DFT results

Q: What does MS2 give for Cs4Pb4Br11Cl (Pm, no. 6) (remark: doubtful: it includes the strain energy of another functional's geometry)?
A: The mixing enthalpy with respect to Pnma CsPbBr3 and Pnma CsPbCl3 is 1.859 meV per atom.